DFT results

Within r2SCAN-D4//ωB97X-D3(BJ), the gas-phase dissociative ionization e⁻ + WCp2H → WCp2 + H⁺ + 2 e⁻ (remark: not checked against measurements) is found to have a thermodynamic threshold (T = 0 K) of 16.63 eV.